Q: What does MACE-MPA-0 (machine-learned potential) give for Ni₂AuCu (I4̄m2)?
A: The atomic volume is 13 Å3/atom.

Task: estimate the r2SCAN+D3(BJ) result for HfZrVSe6 (R3).
Answer: atomic volume 23 Å3/atom

Q: What does PBEsol give for Cd3HgS4 (Pm-3m)?
A: The atomic volume is 20 Å3/atom.

Task: estimate the r2SCAN+rVV10 result for Co2Pt3Ni (P-3m1).
Answer: atomic volume 13 Å3/atom

Task: estimate the B3PW91 result for KRuS₃ (R3̄m).
Answer: atomic volume 24 Å3/atom

Q: What does MS-B86bl give for CoPdZrSi₂ (F222)?
A: The atomic volume is 14 Å3/atom.

Q: What does PET-MAD-S 1.6 (machine-learned potential) give for ordered FrNa₀.₅Li₁.₅P (Pm)?
A: The atomic volume is 27 Å3/atom.

Task: estimate the PBEsol result for ordered In₀.₄Al₀.₆P₀.₂As₀.₈ (Cm).
Answer: atomic volume 24 Å3/atom

Q: What does SevenNet-l3i5 (machine-learned potential) give for La₃RhIn₄ (Im3̄m)?
A: The atomic volume is 28 Å3/atom.

Task: estimate the PBEsol result for BaCuSb (P6₃/mmc).
Answer: atomic volume 28 Å3/atom

Q: What does HISS give for Ca₄Mg₂Co₃Rh (C2) (remark: doubtful)?
A: The atomic volume is 24 Å3/atom.

Task: estimate the PBEsol result for TlSbO4 (Cmmm).
Answer: atomic volume 13 Å3/atom

Task: estimate the r2SCAN+D3(BJ)+SOC result for Ca₂Pd₆Sn (P3̄m1).
Answer: atomic volume 19 Å3/atom

Q: What does r²SCAN give for Cu2In2SeS3 (C2)?
A: The atomic volume is 22 Å3/atom.

Task: estimate the MACE-MPA-0 (machine-learned potential) result for Ag6Al (C2/m).
Answer: atomic volume 18 Å3/atom

Task: estimate the SevenNet-0 (machine-learned potential) result for YCuOSe (P4/nmm).
Answer: atomic volume 17 Å3/atom